According to HSE06, a cobalt dopant on a gallium site in wurtzite gallium mononitride (P63mc, no. 186) (charge 0, spin 2, about Cs symmetry, nucleus: Ga with 4 N at 1.94 to 1.96 Å, 3.18 Å from the atom with the most spin) (remark: the isotropic part lacks core polarization) has a ⁶⁹Ga A-tensor eigenvalue of least magnitude of 1.55 MHz, a gallium-69 hyperfine parameter along the principal axis of second-strongest coupling of 2.50 MHz and a largest-magnitude principal value of the ⁶⁹Ga hyperfine tensor of 5.93 MHz. According to HSE06, an arsenic dopant on an oxygen site in beta-gallium sesquioxide (charge +2, spin 1/2, on the O site with 3 Ga at a mean 1.91 Å, about C1 symmetry, nucleus: Ga with 3 O at 1.80 to 1.84 Å and 1 As at 2.31 Å, 2.31 Å from the atom with the most spin) (remark: this charge is never the stable one; the isotropic part lacks core polarization) has a ⁶⁹Ga A-tensor eigenvalue of least magnitude of -49.6 MHz, a gallium-69 hyperfine parameter along the principal axis of second-strongest coupling of -53.1 MHz and a largest-magnitude principal value of the ⁶⁹Ga hyperfine tensor of -56.1 MHz. At the HSE06 level, a gallium-on-zinc antisite neighboring a zinc-on-gallium antisite in InGaZnO4 (indium gallium zinc oxide) (P2/m, no. 10) (Ga and Zn ordered in rows, charge +1, spin 1/2, about C1 symmetry, nucleus: Ga with 5 O at 1.88 to 2.01 Å, 1.95 Å from the atom with the most spin) (remark: the isotropic part lacks core polarization) shows a ⁶⁹Ga A-tensor eigenvalue of least magnitude of -66.9 MHz, a gallium-69 hyperfine parameter along the principal axis of second-strongest coupling of -69.2 MHz and a largest-magnitude principal value of the ⁶⁹Ga hyperfine tensor of -71.5 MHz. According to HSE06, an oxygen dopant on a phosphorus site in zincblende gallium monophosphide (F-43m, no. 216) (charge 0, spin 1/2, about C3v symmetry, nucleus: Ga with 1 O at 2.00 Å and 3 P at 2.36 to 2.40 Å, 3.74 Å from the atom with the most spin, mean of 3 alike) (remark: the isotropic part lacks core polarization) has a ⁶⁹Ga A-tensor eigenvalue of least magnitude of 46.6 MHz, a gallium-69 hyperfine parameter along the principal axis of second-strongest coupling of 47.9 MHz and a largest-magnitude principal value of the ⁶⁹Ga hyperfine tensor of 64.3 MHz.